Simulation summary

1. LaZn2PN4 in I-42m: r²SCAN electron Frohlich coupling 0.851, electron polaron binding 58 meV, electron polaron mass 0.39 m_e, hole Frohlich coupling 1.35, hole polaron binding 92 meV, hole polaron mass 1.1 m_e
2. Ba2(O2)F2 in C2/m: r²SCAN electron Frohlich coupling 5.35, electron polaron binding 245 meV, hole Frohlich coupling 13.0, mean longitudinal polar phonon 42 meV
3. CuAuGa2O4 in P-6m2: r²SCAN electron Frohlich coupling 0.611, electron polaron binding 42 meV, electron polaron mass 0.52 m_e, hole Frohlich coupling 1.12, hole polaron binding 80 meV, hole polaron mass 1.0 m_e
4. Y2ZrS5 in Pnma: r²SCAN electron Frohlich coupling 1.16, electron polaron binding 46 meV, electron polaron mass 0.98 m_e, hole Frohlich coupling 0.992, hole polaron binding 39 meV, hole polaron mass 0.70 m_e